Simulation summary

BaCu2SnS4 in #5 was studied in r2SCAN, where its elastic constant C46 equals -4.8 GPa.
Within r²SCAN+U shifted to the HSE06 gap, TlInUCl6 in #163 is found to have a refractive index at 589 nm (E ⊥ c) of 1.88 and an index of refraction for c-polarized light (589 nm) of 1.81.